Simulation summary

| compound | case | method | remark | result |
|---|---|---|---|---|
| CH3-Si(111) (every atop Si site bearing one CH3) | etch step (*Si)3Si(CH3) + HF(g) + H2O(g) → (*Si)2SiF(CH3) + *SiH + H2O(g) (HF breaking the Si-Si back bond, with H2O as the proton's relay), computational cell spanning 1.15 nm² in the surface plane | HSE06-D3(BJ)//r2SCAN+rVV10 | not checked against measurements | co-adsorption energy of both molecules before reaction (negative if bound) -0.63 eV; reaction energy (from the separated reactants to the separated products) 0.33 eV; reaction energy (from the separated reactants to the adsorbed products, before desorption) 0.12 eV; desorption energy of the gaseous product 0.21 eV |
| amorphous SiO2 with 1.4 × 10¹⁴ free OH groups/cm² | etch step (*O)3Si(OH) + HF(g) + H2O(g) → (*O)2SiF(OH) + *OH + H2O(g) (HF breaking the Si-O back bond, with H2O as the proton's relay), four-coordinate Si site, Si-O = 1.62/1.63/1.65/1.66 Å in the initial state, 1.66 Å bond dissociates, 1.45 nm² periodic cell | rev-vdW-DF2//r2SCAN+rVV10 | not checked against measurements; a lower adsorbed state, with the proton already passed, may exist; one patch of a glass that a learned potential made; one site of one small amorphous model; the surface is metastable, as it has a lower form | co-adsorption energy of both molecules before reaction (negative if bound) -1.17 eV |